Computed values

* tetragonal UCuSb2(100) slab [P4/nmm, tetragonal], t_film = 4.3 Å: PBEsol average nearest-neighbor distance 2.707 angstrom, vertical distance between the film's topmost and bottommost nuclei 3.005 angstrom, shortest interatomic distance d_min 2.588 angstrom
* CaSn2Te3, (001) film, about 13 Å thick ({110} on the underlying cubic axes), with S for the outermost Te: PBEsol average nearest-neighbor distance 2.883 angstrom, separation of the outermost nuclei along the surface normal 10.58 angstrom, substituent–host nearest-neighbor distance in the film 2.653 angstrom
* HfNiAl [P-62m], (10-10) surface, 5.9 Å film: r2SCAN average nearest-neighbor distance 2.509 angstrom, vertical distance between the film's topmost and bottommost nuclei 4.561 angstrom, shortest interatomic distance d_min 2.387 angstrom
* tetragonal ScAlGe(001) slab [I4/mmm, tetragonal], t_film = 13.7 Å: r2SCAN average nearest-neighbor distance 2.766 angstrom, vertical distance between the film's topmost and bottommost nuclei 11.01 angstrom, shortest interatomic distance d_min 2.751 angstrom
* orthorhombic Rb3AuSn4(001) slab [Pmmn, orthorhombic], t_film = 13.1 Å: HSE06 average nearest-neighbor distance 3.131 angstrom, vertical distance between the film's topmost and bottommost nuclei 12.38 angstrom, shortest interatomic distance d_min 2.704 angstrom
* Sc3PtZn3Si2 [P-62m], (10-10) surface, 5.6 Å film: r2SCAN average nearest-neighbor distance 2.583 angstrom, vertical distance between the film's topmost and bottommost nuclei 4.490 angstrom, shortest interatomic distance d_min 2.495 angstrom
* LaYNiCu [Amm2], (010) surface, 3.8 Å film: r2SCAN average nearest-neighbor distance 2.673 angstrom, vertical distance between the film's topmost and bottommost nuclei 3.010 angstrom, shortest interatomic distance d_min 2.590 angstrom
* TaMoTe4 [Pmn21], sheet, 1 layer: r2SCAN+D3(BJ) average nearest-neighbor distance 2.769 angstrom, separation of the outermost nuclei along the surface normal 4.250 angstrom, unit-cell parameter a 3.346 angstrom, cell length b 6.510 angstrom